First-principles data

With ωB97M-V/SMD//B3LYP-D4 with no outer waters, we obtain for [CoF3(H2O)3] in water (octahedral, singlet) an intrinsic atomic orbital partial charge on cobalt of 1.59 e, an IAO atomic charge averaged over the F ligands of -0.72 e, an average IAO charge per water ligand of 0.19 e and a q_IAO(most positive H) of 0.445 e.